First-principles data

r2SCAN+rVV10//rev-vdW-DF2 run on dissociation of Al(Me-amd)(C₂H₅)* into Al(Me-amd)* and C₂H₅* on Al/Ir-terminated IrAl(110), Me-amd: N,N'-dimethylacetamidinate (remark: this method puts whole depositions too far uphill) finished: reaction energy (each species adsorbed separately) = -0.19 eV
HSE06 run on O vacancy with added F near the interface of HfO2/SiO2 on Si0.75Ge0.25(001) strained to Si, 0.1 Å into the amorphous SiO2 from interface 1, the upper (001) face of Si0.75Ge0.25 against SiO2 (remark: one site in one model) finished: net spin moment (charge state 0) = 1 μB, length of the F atom's shortest bond, to Si (charge state 0) = 1.618 Å, intrinsic atomic orbital (IAO) charge of the F atom (charge state 0) = -0.55 e, largest Hirshfeld spin of one atom, on Si (charge state 0) = 0.47 μB
transition-state theory on rev-vdW-DF2//r2SCAN+rVV10 run on amorphous Al₂O₃ with 7.2 OH/nm², tricarbonyl(cycloheptatriene)molybdenum adsorbed on a full inhibitor layer of butylphosphonic acid (bound by BuPO3H2 + OH* → PC4H10O3* + H2O; 5.4 per nm²), less one molecule per cell,, 1.11 nm² cell, gas at 10 Pa (remark: not checked against measurements; one patch of a glass that a learned potential made; the reference layer relaxed to a lower form; the slab has a lower form; with estimated vibrations) finished: log10 of the equilibrium fractional coverage by the intact molecule, ignoring reactions (250 °C) = -8.3
HSE06-D3(BJ)//r2SCAN+rVV10 run on amorphous SiO₂ with 4.1 OH/nm², reaction O-H* + MoOF4 → O-MoOF3* + HF at a full inhibitor layer of (dimethylamino)trimethylsilane (bound by SiMe3(NMe2) + H* → SiC3H9* + C2H7N; 2.8 per nm²), less one molecule per cell,, 1.45 nm² cell (remark: not checked against measurements; one patch of a glass that a learned potential made; the slab has a lower form) finished: transition-state energy (relative to the separated reactants) = 0.22 eV, activation barrier (from the adsorbed state) = 1.01 eV, shift of the transition-state energy by the inhibitor (inhibited less uninhibited surface, each at its best site) = 0.73 eV, reaction energy (from the separated reactants to the adsorbed products) = -0.57 eV, reaction energy (from the separated reactants to the separated products) = 0.01 eV
HSE06 + transition-state theory with a kT/h prefactor run on Si_2O≡Si dangling bond near the Si(001)/Al₂O₃ interface, 0.6 Å into the Si from interface 1, the upper (001) face of Si against Al2O3, total charge +1, reaction: Si-H + H in a bond of the channel → bare Si + H2 (remark: one path at one site in one model; an end point may not be fully relaxed; more than one step, with one saddle converged; this method missed its lab check) finished: log10 of the zero-point-corrected forward rate per second (at 125 °C) = 2.5, log10 of the zero-point-corrected forward rate per second (at 400 °C) = 7.0
PBE0-D3(BJ)//ωB97X-D3(BJ) run on gas-phase dissociative electron attachment e⁻ + SiH3(dmae) → SiH2(dmae)⁻ + H, dmae: 2-dimethylaminoethoxo (remark: not checked against measurements) finished: thermochemical threshold energy at 0 K = 2.58 eV
r2SCAN+rVV10 run on amorphous HfO₂ with 6.7 OH groups/nm², C atom (bonded to 3 H and C) of intact adsorbed BuSH, coverage 0.84 per nm² (remark: one small patch, and a learned potential made the glass) finished: bond length C-H = 1.09 Å, bond length C-C = 1.52 Å, height above the adsorbate-free surface's top heavy atom = 1.0 Å
r2SCAN + Landauer transport run on fcc Ir(111) / one sheet of 2H-MoS2 / fcc Ir(111) junction, listed from the bottom up, matched at 4:3:4 surface cells, strained by up to 0.7%, each crystal's close-packed rows turned from the last one's by 30° then 30°, the two leads aligned, taking the sheet's zigzag rows (remark: this method missed its lab check on sharp joins of pure metals; an idealized interface) finished: specific resistance = 1.84 fΩ m², mean electron reflection probability = 77.5 %, Landauer conductance per area = 0.4202 ×10¹⁵ S/m²
r2SCAN with HSE06 band edges run on 4H-silicon carbide (P6₃mc, hexagonal), Co_Si defect, on the 2b site with 4 C neighbours at a mean 1.89 Å (remark: this method missed its lab check on levels) finished: zero phonon line (hole capture at charge -1) = 1.72 eV, relaxation energy (hole capture at charge -1) = 0.28 eV, mean phonon energy (hole capture at charge -1) = 82 meV, lower bound on the Huang Rhys factor (hole capture at charge -1) = 3.4, classical barrier to nonradiative capture (hole capture at charge -1) = 1.88 eV, emission width at 300 K (hole capture at charge -1) = 0.37 eV
ωB97M-V//ωB97X-D3(BJ) run on F-atom loss on electron ionization of gaseous PF₅ (products: PF₄⁺ + F + 2 e⁻) (remark: not checked against measurements) finished: thermochemical threshold energy at 0 K = 13.13 eV
r2SCAN+rVV10 run on sphalerite-structure GaN:Sc (41.7 at.% of cations), stress-free, one quasi-random Ga28Sc20N48 cell (remark: not checked against measurements) finished: energy relative to the wurtzite phase = 30.1 meV per formula unit
RPBE//rev-vdW-DF2 run on adsorbed MoOF₃ on Mo(321) (remark: the same calculation in rev-vdW-DF2 missed its lab check on binding energies) finished: harmonic free energy of adsorption at 10 Pa (200 °C) = -1.97 eV, harmonic free energy of adsorption at 10 Pa (300 °C) = -1.65 eV, harmonic free energy of adsorption at 10 Pa (400 °C) = -1.33 eV